With LAK ΔSCF on r2SCAN geometries, we obtain for an O atom (neighbours Ga at 1.94 Å (which has 4 O), In at 2.07 Å (4 O), In at 2.19 Å (6 O), In at 2.30 Å (6 O)) in amorphous In-Ga-Zn oxide (In:Ga:Zn = 3:1:1) (defect-free, quenched sample 2) (remark: not checked against measurements; a learned potential made the glass) a ΔE_B(O 1s) with respect to the pristine-film O average of 0.95 eV.
Calculations on an O atom (neighbours Zn at 2.02 Å (which has 4 O), In at 2.13 Å (5 O), In at 2.14 Å (6 O), In at 2.27 Å (6 O)) in a-InGaZnO4 (sample 2, generated by quenching, no defect introduced) with r2SCAN ΔSCF (remark: not checked against measurements; a learned potential made the glass) yield a ΔE_B(O 1s) with respect to the pristine-film O average of 0.21 eV.
Calculations on an O atom (in CO; bonded to C, and to W of the surface) of the adsorbed product of the step CoCp(CO)2 → Co(C5H5)(CO)* + CO* on clean W(110) (surface coverage 0.88 nm⁻²) with r2SCAN ΔSCF on r2SCAN+rVV10 geometries (remark: not checked against measurements; the product may have lower forms) yield a core-level O 1s binding-energy shift (relative to O bonded to C in gaseous CoCp(CO)2, after adding the adsorbate-free surface's work function) of -3.14 eV, an initial-state part of the O 1s shift (relative to O bonded to C in gaseous CoCp(CO)2, after adding the adsorbate-free surface's work function) of 0.10 eV and a final-state (screening) part of the O 1s shift (relative to O bonded to C in gaseous CoCp(CO)2, after adding the adsorbate-free surface's work function) of -3.24 eV.
Calculations on an O atom (of a hydroxyl; neighbours Zn at 1.91 Å (which has 4 O), Ga at 1.98 Å (5 O), Zn at 2.46 Å (5 O); H at 0.995 Å; 1.0 Å from the defect) at interstitial H (charge -1; as a hydroxyl; nearest metals Zn at 2.3 Å, Zn at 2.4 Å, Ga at 2.7 Å, Zn at 2.7 Å and Ga at 2.7 Å) in non-crystalline In–Ga–Zn oxide with [In]:[Ga]:[Zn] = 2:2:1 with LAK ΔSCF on r2SCAN geometries (remark: a learned potential made the glass; the structure isn't a minimum in HSE06; metals trap two of the electrons, and in HSE06 such forms are almost never as stable as charge +1; without the cell's charged background, about 0.2 eV higher per unit of positive charge) yield a ΔE_B(O 1s) with respect to the pristine-film O average of 0.62 eV.
With HSE06 ΔSCF on r2SCAN+rVV10 geometries, we obtain for an O atom (in C6H20HfN3O3Zr; bonded to Zr and Hf) of the adsorbed product of the step Zr-O-H* + Hf(NMe2)4 → Zr-O-Hf(NMe2)3* + HNMe2 (earlier: ZrCl4 binds at O-H and loses Cl as HCl, then H2O replaces the grafted group's Cl with OH, releasing HCl (three times)) on SiO2(101) (α-cristobalite, single SiOH: 4.9 nm⁻²) (surface coverage 0.61 nm⁻²) (remark: not checked against measurements; the product may have lower forms) an O 1s CLS relative to O coordinated to 2 H in an isolated H2O molecule of -4.34 eV.
Calculations on an O atom (bonded to 2 Si at 1.59 to 1.64 Å with an angle of 143°; 3.4 Å into the amorphous SiO2 from the electrode's outer plane) in a stack of amorphous HfO2 and amorphous SiO2 between TiN(001) electrodes with 1.7 more O per nm² with PBEsol ΔSCF on r2SCAN geometries (remark: atoms' shifts narrowly missed their lab check; one small model of the interface; the shift's zero is unsure by a few tenths of an eV; includes this model's interface dipole) yield an O 1s peak shift toward higher binding energy from the average position in a-HfO2 at 3 to 5.5 Å from the metal surface of 1.11 eV, an initial-state term of ΔE_B(O 1s) relative to the mean E_B at 3–5.5 Å from the metal in the a-HfO2 of -0.28 eV and an electronic relaxation contribution to the O 1s BE shift vs. the average over oxygen atoms 3 to 5.5 Å from the metal in amorphous HfO2 of 1.39 eV.
Calculations on interstitial Al in alpha-Al2O3 in R-3c (charge +3, atom: O with 5 Al at 1.85 to 2.15 Å, 1.9 Å from the defect) with r2SCAN ΔSCF (remark: such values missed their lab check) yield an O 1s core-level shift relative to the perfect crystal of 1.95 eV, an initial-state term of ΔE_B(O 1s) (defective minus perfect crystal) of 2.09 eV and a final-state contribution to the O 1s core-level shift relative to the perfect crystal of -0.14 eV.
With r2SCAN ΔSCF, we obtain for the point defect Ag_In in bixbyite In2O3 in Ia-3 (charge 0, on the In site with 6 O at 2.13 to 2.23 Å, atom: O with 3 In at 2.06 to 2.13 Å and 1 Ag at 2.53 Å, 2.5 Å from the defect) (remark: such values missed their lab check) an O 1s core-level shift relative to the perfect crystal of -0.62 eV, an initial-state term of ΔE_B(O 1s) (defective minus perfect crystal) of -0.68 eV and a final-state contribution to the O 1s core-level shift relative to the perfect crystal of 0.06 eV.
With r2SCAN ΔSCF, we obtain for an O atom (bonded to 1 Al at 1.76 Å and 2 Hf at 2.03 to 2.08 Å; bonded to the added Al; 4.0 Å into the amorphous HfO2 from the electrode's outer plane) at Al on Hf's site (3.1 Å into the amorphous HfO2 from the electrode's outer plane) in a stack of metal-insulator-metal stack (amorphous HfO2, TiN(001) electrodes, O excess of 5.2 atoms/nm²) (remark: atoms' shifts narrowly missed their lab check; one small model of the interface; the stack has a lower, rebuilt form; includes a wider rearrangement of the stack) a ΔBE (O 1s, same atom, with defect minus without) of 0.05 eV.
Calculations on an O atom (bonded to 2 Si at 1.64 to 1.71 Å with an angle of 134°; 2.8 Å from the defect's centre; 2.1 Å into the Si from the interface) at a regular Si-Si bond with added H (charge +1; 1.9 Å into the Si from the interface) in a stack of SiO2/Si(001) stack (structure 2) with HSE06 ΔSCF (remark: atoms' shifts narrowly missed their lab check; one small model of the interface) yield a ΔBE (O 1s, same atom, with defect minus without) of 0.75 eV.
With r2SCAN ΔSCF on HSE06 geometries, we obtain for an O atom (bonded to 1 H at 0.96 Å, 1 Si at 1.67 Å and 1 Hf at 2.23 Å; bonded to the added H; 1.6 Å into the amorphous SiO2 from the interface) at interstitial H (charge +1; 2.1 Å into the amorphous SiO2 from the interface) in a stack of amorphous HfO2 on amorphous SiO2 (remark: atoms' shifts narrowly missed their lab check; one small model of the interface; not converged with the cell's size) a ΔBE (O 1s, same atom, with defect minus without) of 3.59 eV.
With LAK ΔSCF on r2SCAN geometries, we obtain for an O atom (neighbours Zn at 1.98 Å (which has 4 O), In at 2.15 Å (6 O), In at 2.20 Å (6 O); 2.67 Å from the defect) at interstitial H (charge -1; as H on metal; nearest metals Zn at 1.7 Å, In at 1.8 Å, Zn at 2.6 Å, Zn at 3.1 Å and Ga at 3.2 Å) in non-crystalline In–Ga–Zn oxide with [In]:[Ga]:[Zn] = 5:1:3 (remark: not checked against measurements; a learned potential made the glass; usually not the lowest form at this charge; without the cell's charged background, about 0.2 eV higher per unit of positive charge) a ΔE_B(O 1s) with respect to the pristine-film O average of -0.69 eV.
Calculations on an O atom (neighbours Ga at 1.90 Å (which has 5 O), In at 2.10 Å (6 O), In at 2.13 Å (5 O), Ga at 2.24 Å (5 O); 3.43 Å from the defect) at an O vacancy holding one H (charge +1; as H on metal; the missing O was bonded to 1 In and 2 Ga; nearest metals Ga at 1.8 Å, In at 2.0 Å, Ga at 2.7 Å, Ga at 3.0 Å and In at 3.2 Å) in a-InGaO (In:Ga = 1:1) with LAK ΔSCF on r2SCAN geometries (remark: not checked against measurements; a learned potential made the glass; without the cell's charged background, about 0.2 eV higher per unit of positive charge) yield a ΔE_B(O 1s) with respect to the pristine-film O average of -0.08 eV.
With HSE06 ΔSCF, we obtain for an O atom (bonded to 2 Hf at 2.05 to 2.13 Å and 1 Zr at 2.13 Å; 2.7 Å from the defect's centre; 5.6 Å into the orthorhombic Hf0.5Zr0.5O2 from the interface) at an O vacancy (charge 0; 3.0 Å into the orthorhombic Hf0.5Zr0.5O2 from the interface) in a stack of o-Hf0.5Zr0.5O2(100) on a-SiO2 (remark: atoms' shifts narrowly missed their lab check; one small model of the interface; the alloy is an ordered stand-in) a ΔBE (O 1s, same atom, with defect minus without) of -0.02 eV.
Calculations on an O atom (neighbours Ga at 1.88 Å (which has 4 O), Zn at 1.94 Å (4 O), Ga at 2.07 Å (5 O)) in amorphous In-Ga-Zn oxide (In:Ga:Zn = 3:1:2) (defect-free, quenched sample 4) with r2SCAN ΔSCF (remark: not checked against measurements; a learned potential made the glass) yield a ΔE_B(O 1s) with respect to the pristine-film O average of -0.01 eV.
Calculations on the O atom (of those within 4 Å) whose 1s level changes most at interstitial H (charge -1) in a-GaZnO (Ga:Zn = 2:1) with HSE06 ΔSCF on r2SCAN geometries (remark: not checked against measurements; a learned potential made the glass; without the cell's charged background, about 0.2 eV higher per unit of positive charge; most sites include a lasting rearrangement of the glass; most sites probably have a lower form) yield an O 1s core-level shift (CLS) averaged over 6 sites and referenced to the mean O binding energy in the defect-free film of -0.29 eV, an O 1s core-level binding energy shift relative to the O average in the defect-free film (minimum over 6 sites) of -1.13 eV and an O 1s core-level binding energy shift relative to the O average in the defect-free film (maximum over 6 sites) of 0.34 eV.
Calculations on an O atom (neighbours Zn at 1.91 Å (which has 4 O), In at 2.06 Å (5 O), In at 2.20 Å (6 O), Zn at 2.26 Å (5 O)) in non-crystalline In–Ga–Zn oxide with [In]:[Ga]:[Zn] = 5:1:6 (sample 2, generated by quenching, no defect introduced) with LAK ΔSCF on r2SCAN geometries (remark: not checked against measurements; a learned potential made the glass) yield a ΔE_B(O 1s) with respect to the pristine-film O average of -0.31 eV.
Calculations on an O atom (bonded to 1 H at 0.96 Å and 1 Si at 1.60 Å with an angle of 120°; 3.9 Å from the defect's centre; 3.4 Å into the amorphous SiO2 from the interface at the Si face (0001) of 4H-SiC) at interstitial H (charge -1; 4.7 Å into the amorphous SiO2 from the interface at the C face (000-1) of 4H-SiC) in a stack of SiO2/4H-SiC stack with (0001) and (000-1) interfaces with PBEsol ΔSCF on HSE06 geometries (remark: atoms' shifts narrowly missed their lab check; one small model of the interface) yield an O 1s BE shift (reference: mean peak position inside the amorphous SiO2, defect absent) of -1.05 eV, an initial-state component of the O 1s binding-energy shift, referenced to the average peak position inside the pristine a-SiO2 of -1.28 eV and a screening contribution to the O 1s binding-energy shift with respect to the average inside the a-SiO2 without the defect of 0.23 eV.
With LAK ΔSCF on r2SCAN geometries, we obtain for an O atom (neighbours Ga at 1.88 Å (which has 5 O), Ga at 2.10 Å (5 O), In at 2.27 Å (6 O), In at 2.36 Å (4 O); 1.99 Å from the defect) at an O vacancy holding one H (charge -1; as H on metal; the missing O was bonded to 1 In, 1 Ga and 2 Zn; nearest metals Ga at 1.5 Å, Zn at 1.9 Å, Zn at 2.6 Å, In at 2.7 Å and Ga at 3.6 Å) in non-crystalline In–Ga–Zn oxide with [In]:[Ga]:[Zn] = 1:3:2 (remark: not checked against measurements; a learned potential made the glass; it may ionize in a larger cell; metals trap two of the electrons, and in HSE06 such forms are almost never as stable as charge +1; without the cell's charged background, about 0.2 eV higher per unit of positive charge) a ΔE_B(O 1s) with respect to the pristine-film O average of -1.19 eV.
With LAK ΔSCF on r2SCAN geometries, we obtain for an O atom (neighbours Ga at 1.82 Å (which has 4 O), Ga at 1.92 Å (4 O), Zn at 2.08 Å (4 O), Zn at 2.30 Å (3 O); 2.85 Å from the defect) at interstitial H (charge -1; as H on metal; nearest metals Zn at 1.6 Å, Zn at 2.7 Å, Zn at 2.8 Å, Zn at 3.0 Å and Zn at 3.2 Å) in a-GaZnO (Ga:Zn = 1:5) (remark: not checked against measurements; a learned potential made the glass; usually not the lowest form at this charge; includes a lasting rearrangement of the glass; without the cell's charged background, about 0.2 eV higher per unit of positive charge) a ΔE_B(O 1s) with respect to the pristine-film O average of 0.72 eV.
With LAK ΔSCF on r2SCAN geometries, we obtain for an O atom (neighbours Zn at 1.91 Å (which has 4 O), In at 2.15 Å (5 O), In at 2.19 Å (6 O), In at 2.20 Å (6 O)) in amorphous In-Zn oxide (In:Zn = 1:1) (defect-free, quenched sample 3) (remark: not checked against measurements; a learned potential made the glass) a ΔE_B(O 1s) with respect to the pristine-film O average of 0.23 eV.
With r2SCAN ΔSCF, we obtain for an O atom (bonded to 2 Si at 1.59 to 1.61 Å with an angle of 144°; 4.7 Å into the amorphous SiO2 from the electrode's outer plane) in a stack of amorphous SiO2 between TaN(001) electrodes with 4.0 more O per nm² (remark: atoms' shifts narrowly missed their lab check; one small model of the interface; the shift's zero is unsure by a few tenths of an eV) an O 1s peak shift toward higher binding energy from the average position in a-SiO2 at 3 to 5.5 Å from the metal surface of -0.12 eV.
With HSE06 ΔSCF, we obtain for an O atom (bonded to 2 Ge at 1.74 Å with an angle of 135°; 5.5 Å into the amorphous GeO2 from the interface) in a stack of Ge(111)–GeO2 interface (remark: atoms' shifts narrowly missed their lab check; one small model of the interface) an O 1s core-electron binding energy shift (ΔCEBE), with the a-GeO2 interior average set to zero of -0.14 eV.
Calculations on an O atom (neighbours Zn at 1.99 Å (which has 5 O), In at 2.01 Å (4 O), In at 2.07 Å (5 O); 2.66 Å from the defect) at an O vacancy holding one H (charge +1; as H on metal; the missing O was bonded to 2 In and 1 Ga; nearest metals Ga at 1.6 Å, In at 2.1 Å, In at 2.9 Å, In at 3.1 Å and Ga at 3.2 Å) in amorphous In-Ga-Zn oxide (In:Ga:Zn = 4:2:3) with LAK ΔSCF on r2SCAN geometries (remark: not checked against measurements; a learned potential made the glass; without the cell's charged background, about 0.2 eV higher per unit of positive charge) yield a ΔE_B(O 1s) with respect to the pristine-film O average of -0.35 eV.
With HSE06 ΔSCF on r2SCAN+rVV10 geometries, we obtain for a surface O atom (bonded to 2 La, and to Zr of the adsorbate; level with the adsorbate-free surface's top heavy atom) beside the adsorbed product of the step O-H* + ZrCp(NMe2)3 → O-Zr(C5H5)(NMe2)2* + HNMe2 on (0001) face of hexagonal-phase La2O3 after hydroxylation, with OH at an areal density of 10.0 nm⁻² (surface coverage 0.83 nm⁻²) (remark: its lab check passed, but had no case like this; one of several forms of this termination; the surface is metastable, as it has a lower form; the substrate's O line converged slowly; the product may have lower forms; a little less sure, as it converged slowly) an O 1s binding energy shift relative to the substrate peak of 0.62 eV.
With r2SCAN ΔSCF, we obtain for the point defect B_i in m-HfO2 (charge +3, atom: O with 1 B at 1.43 Å and 3 Hf at 2.18 to 2.32 Å, 1.4 Å from the defect) (remark: such values missed their lab check) an O 1s XPS chemical shift vs. the equivalent site in the defect-free crystal of 2.26 eV, an O 1s core-level shift with respect to the site-averaged pristine bulk value of 2.02 eV, an initial-state component of the oxygen 1s XPS chemical shift, referenced to the same crystallographic site in the defect-free host of 1.79 eV and a ΔE_B(O 1s) due to final-state effects (vs. the same site in the pristine host) of 0.47 eV.
With PBEsol ΔSCF on r2SCAN geometries, we obtain for N on O's site in MgO in Fm-3m (charge -1, atom: O with 6 Mg at 2.06 to 2.14 Å, 3.0 Å from the defect) (remark: such values missed their lab check) an O 1s core-level shift relative to the perfect crystal of -0.53 eV.
Calculations on an O atom (neighbours Ga at 1.95 Å (which has 4 O), Ga at 1.98 Å (4 O), Zn at 2.00 Å (4 O), In at 2.06 Å (4 O); 2.88 Å from the defect) at an O vacancy holding one H (charge +1; as H on metal; the missing O was bonded to 2 In, 1 Ga and 1 Zn; nearest metals Ga at 1.9 Å, Zn at 2.5 Å, In at 2.7 Å, In at 3.1 Å and In at 3.6 Å) in non-crystalline In–Ga–Zn oxide with [In]:[Ga]:[Zn] = 3:2:1 with HSE06 ΔSCF on r2SCAN geometries (remark: not checked against measurements; a learned potential made the glass; without the cell's charged background, about 0.2 eV higher per unit of positive charge) yield a ΔE_B(O 1s) with respect to the pristine-film O average of 1.63 eV.
With PBEsol ΔSCF on r2SCAN+rVV10 geometries, we obtain for an O atom (in Cl2HOTi; bonded to H and Ti, and to Ti of the surface) of the adsorbed product of the step O-TiCl3* + H2O → O-TiCl2(OH)* + HCl (earlier: TiCl4 binds at O-H and loses Cl as HCl) on hydroxylated anatase TiO2(001) at a terminal OH coverage of 4.7 nm⁻² (surface coverage 0.78 nm⁻²) (remark: not checked against measurements; the real surface's full reconstruction is left out; the product may have lower forms) an O 1s CLS relative to O coordinated to 2 H in an isolated H2O molecule of -2.36 eV.
With PBEsol ΔSCF on r2SCAN+rVV10 geometries, we obtain for an O atom (in CH3O2; bonded to C, and to Si of the surface) of reacted HCOOH (turned into CH3O2 (with H from the slab, on Si)) on Si0.5Ge0.5(100)-(2×1) slab whose dimer atoms each carry one H (surface coverage 0.82 nm⁻²) (remark: not checked against measurements; one random arrangement of the alloy; other products may be lower) an O 1s core-level shift (CLS) from the line of O bound to C in gas-phase HCOOH of -2.59 eV.
Calculations on an O atom (bonded to 2 Al at 1.69 to 1.73 Å with an angle of 153°; 5.3 Å into the amorphous Al2O3 from the interface) in a stack of amorphous Al2O3 capped with amorphous ZrO2 with HSE06 ΔSCF (remark: atoms' shifts narrowly missed their lab check; one small model of the interface; includes this model's interface dipole) yield an O 1s core-electron binding energy shift (ΔCEBE), with the a-ZrO2 interior average set to zero of -0.17 eV.
Calculations on an O atom (bonded to 2 Hf at 1.90 to 2.02 Å with an angle of 120°; 4.6 Å into the amorphous HfO2 from the interface) in a stack of HfO2 on In-terminated InP(001) with PBEsol ΔSCF on HSE06 geometries (remark: atoms' shifts narrowly missed their lab check; one small model of the interface) yield an O 1s core-electron binding energy shift (ΔCEBE), with the a-HfO2 interior average set to zero of -0.86 eV, an O 1s BE shift due to initial-state effects, relative to the average BE inside the a-HfO2 layer of -0.76 eV and a final-state contribution to the O 1s core-level shift relative to the mean line inside the amorphous HfO2 of -0.10 eV.